Simulation summary

[PET-OMat-S+D3(BJ) (machine-learned potential)] tetragonal trizinc diphosphide, +2% equibiaxial strain in (001): energy relative to the unstrained structure = 4.496 meV/atom, mean biaxial stress (tension positive) = 1.934 GPa
[CHGNet 0.3.0 (machine-learned potential)] vacancy-ordered double perovskite Cs2TeCl6 (space group Fm-3m), +2% biaxial strain in the (001) plane, other dimensions held: energy relative to the unstrained structure = 0.984 meV/atom, mean biaxial stress (tension positive) = 0.218 GPa
[PET-OMAD-S (machine-learned potential)] Ga2AlP3 (space group P3m1), +1% [0001] uniaxial strain: energy relative to the unstrained structure = 0.840 meV/atom, σ (uniaxial, tension positive) = 1.360 GPa
[SevenNet-0 (machine-learned potential)] HfZrTiN3 (space group P3m1), (0001)-plane biaxial strain: +2.25%, cell clamped out of plane: energy relative to the unstrained structure = 20.17 meV/atom, mean biaxial stress (tension positive) = 12.26 GPa
[SevenNet-0 (machine-learned potential)] Mg5Zn3O8 (space group R3m), -0.5% equibiaxial strain in (0001): energy relative to the unstrained structure = 0.517 meV/atom, mean biaxial stress (tension positive) = -1.687 GPa
[LDA] cubic CsSnBr3 (space group Pm-3m), +1% biaxial strain in the (110) plane: energy relative to the unstrained structure = 0.893 meV/atom, mean biaxial stress (tension positive) = 0.377 GPa
[PET-OMAD-S+D3(BJ) (machine-learned potential)] β-gallium monosulfide (space group P6_3/mmc), +1.5% equibiaxial strain in (0001): energy relative to the unstrained structure = 4.134 meV/atom, mean biaxial stress (tension positive) = 2.104 GPa
[PET-MAD-S 1.6 (machine-learned potential)] wurtzite zinc monosulfide, +1.5% equibiaxial strain in (10-10): energy relative to the unstrained structure = 3.805 meV/atom, mean biaxial stress (tension positive) = 2.014 GPa
[LDA] B3 aluminum monophosphide, +1% equibiaxial strain in (110): energy relative to the unstrained structure = 2.185 meV/atom, mean biaxial stress (tension positive) = 1.787 GPa
[MACE-MPA-0 (machine-learned potential)] SrSn2As2 (space group R-3m), -1.6% biaxial strain in the (0001) plane: energy relative to the unstrained structure = 3.190 meV/atom, mean biaxial stress (tension positive) = -1.133 GPa
[PBEsol] 2H-SiC (space group P63mc), +1.5% biaxial strain in the (0001) plane: energy relative to the unstrained structure = 7.728 meV/atom, mean biaxial stress (tension positive) = 8.486 GPa
[PBE] TaNbVN3 (space group P-6), -1.5% equibiaxial strain in (0001): energy relative to the unstrained structure = 10.23 meV/atom, mean biaxial stress (tension positive) = -9.829 GPa
[MACE-MPA-0 (machine-learned potential)] Ba2ZrTiO6 (space group P4/mmm), -1.5% equibiaxial strain in (001): energy relative to the unstrained structure = 6.584 meV/atom, mean biaxial stress (tension positive) = -5.120 GPa
[PET-OMAD-S+D3(BJ) (machine-learned potential)] In2GaAsSb2 (space group Imm2), +1.5% [010] uniaxial strain: energy relative to the unstrained structure = 1.279 meV/atom, σ (uniaxial, tension positive) = 0.919 GPa
[PET-OMat-S (machine-learned potential)] arsenous iodide (AsI3), freestanding sheet, +2% in-plane biaxial strain: energy relative to the unstrained structure = 3.115 meV/atom, mean in-plane 2D stress (positive = tensile) = 0.414 N/m
[PBE+D3(BJ)] Nb2W2S7Se (space group P3m1), +3% uniaxial strain along [1-100], other dimensions held: energy relative to the unstrained structure = 9.628 meV/atom, σ (uniaxial, tension positive) = 5.764 GPa
[PBE] cubic barium metatitanate (space group Pm-3m), -0.75% equibiaxial strain in (110): energy relative to the unstrained structure = 1.658 meV/atom, mean biaxial stress (tension positive) = -2.793 GPa
[PBE] Ge2SSe, freestanding sheet, +2% in-plane biaxial strain (remark: doubtful: it relaxed to a cell whose proportions differ from the given one's by over 8%): energy relative to the unstrained structure = 4.720 meV/atom, mean in-plane 2D stress (positive = tensile) = 0.841 N/m
[PBEsol] YSc2AlN4 (space group Cm), -1.5% biaxial strain in the (100) plane: energy relative to the unstrained structure = 7.259 meV/atom, mean biaxial stress (tension positive) = -6.759 GPa
[EAM (force field)] TaMo5 (space group P2/m), +1.5% [010] uniaxial strain: energy relative to the unstrained structure = 3.260 meV/atom, σ (uniaxial, tension positive) = 4.386 GPa
[RPBE] cubic barium zirconium oxide (space group Pm-3m), (001)-plane biaxial strain: +3%, cell clamped out of plane: energy relative to the unstrained structure = 26.41 meV/atom, mean biaxial stress (tension positive) = 8.568 GPa
[PBE] As4S3Se3, sheet, +1% biaxial strain in its plane: energy relative to the unstrained structure = 0.661 meV/atom, mean in-plane 2D stress (positive = tensile) = 0.474 N/m
[PET-OMat-S+D3(BJ) (machine-learned potential)] Ti3SiO8 (space group C2/m), +2% equibiaxial strain in (001): energy relative to the unstrained structure = 8.233 meV/atom, mean biaxial stress (tension positive) = 6.807 GPa
[r2SCAN+D3(BJ)] rocksalt silver monochloride, +1% equibiaxial strain in (001): energy relative to the unstrained structure = 0.811 meV/atom, mean biaxial stress (tension positive) = 0.701 GPa
[PET-MAD-S 1.6+D3(BJ) (machine-learned potential)] In8Te2Se3S3 (space group Pm), +1.5% equibiaxial strain in (001): energy relative to the unstrained structure = 3.243 meV/atom, mean biaxial stress (tension positive) = 1.133 GPa
[GFN1-xTB (tight binding)] Al5InAs3P3 (space group P1), +2.4% [100] uniaxial strain: energy relative to the unstrained structure = 3.125 meV/atom, σ (uniaxial, tension positive) = 1.903 GPa
[LDA] Ge3Si (space group R3m), -2.25% biaxial strain in the (0001) plane: energy relative to the unstrained structure = 13.86 meV/atom, mean biaxial stress (tension positive) = -4.691 GPa
[r2SCAN] Mg2CdZn2Te5 (space group Imm2), -1.5% equibiaxial strain in (010): energy relative to the unstrained structure = 3.407 meV/atom, mean biaxial stress (tension positive) = -1.147 GPa
[SevenNet-l3i5 (machine-learned potential)] SnGeSeTe (space group P4mm), +3% strain along the [100] axis, no transverse cell relaxation: energy relative to the unstrained structure = 2.255 meV/atom, σ (uniaxial, tension positive) = 0.771 GPa
[PBE] wurtzite zinc monoxide, +1% [0001] uniaxial strain: energy relative to the unstrained structure = 0.501 meV/atom, σ (uniaxial, tension positive) = 1.439 GPa
[SevenNet-l3i5 (machine-learned potential)] CoNiAu2Sn4 (space group C2/m), -4.5% biaxial strain in the (001) plane, other dimensions held: energy relative to the unstrained structure = 58.02 meV/atom, mean biaxial stress (tension positive) = -11.54 GPa
[LDA] Sr2TiSnO6 (space group P4mm), +2.25% biaxial strain in the (001) plane, other dimensions held: energy relative to the unstrained structure = 15.62 meV/atom, mean biaxial stress (tension positive) = 8.893 GPa